Ti$_{3}$Pt$_{2}$Si$_{3}$ in Cmcm, Nb$_{Ti}$ center (15-fold site), substituted fraction x = 1/18 | r2SCAN-L | density of states within about 0.4 eV of the Fermi level: 0.574 states/eV per atom
AlB2-type HfB2 in P6/mmm, (11-20) surface, 6.3 Å film | DFT-LDA | density of states within about 0.2 eV of the Fermi level: 0.376 states/eV per atom